DFT results

r²SCAN gives Co3Na2O6 in C2/m, monoclinic a calculated band gap Eg of 0.00 eV.
HSE06 predicts that PdPS in Cmc21, orthorhombic has a calculated band gap Eg of 1.46 eV. Measurements on PdPS (Pbcn) find a band gap of 1.4 eV (single crystal, 300 to 450 K, thermal gap, twice the activation energy, resistivity vs temperature).